First-principles data

Calculations on substitutional manganese on the cobalt site (Mn_Co) in Ta₂CoSi₂ (No. 12) (1 in 6) with DFT-PBEsol yield a substitution energy of 0.6 eV.
Calculations on substitutional selenium on the tellurium site (Se_Te) in WMo₂S₅Te (No. 156) (1 in 7) with DFT-HSE06 (remark: doubtful: it includes the strain energy of another functional's geometry) yield a substitution energy of -1.1 eV.
Calculations on substitutional silicon on the phosphorus site (Si_P) in Li₂SrAg₂P₂ (No. 166) (1 in 8) with DFT-r2SCAN yield a substitution energy of 1.5 eV.
With DFT-r2SCAN, we obtain for substitutional zirconium on the hafnium site (Zr_Hf) (next to 6 Se) in ordered HfS₀.₅Se₁.₅ (No. 156) (1 in 8) (remark: doubtful: it includes the strain energy of another functional's geometry) a substitution energy of 0.0 eV.